Simulation summary

With LAK on r²SCAN geometries, we obtain for an O atom (bonded to 2 In and 1 Zn; 3.92 Å from the defect) at an O vacancy holding one H (charge -1; as H on metal; the missing O was bonded to 2 In and 1 Zn; nearest metals Zn at 1.4 Å, Ga at 1.5 Å, In at 2.4 Å, Zn at 2.9 Å and Zn at 3.5 Å) in a-InGaZnO4 obtained at a quenching rate of 3 K ps⁻¹ (remark: such values missed their lab check; a learned potential made the glass; metals trap two of the electrons, and in HSE06 such forms are almost never as stable as charge +1) a ¹⁷O quadrupolar coupling constant C_Q of 4.20 MHz.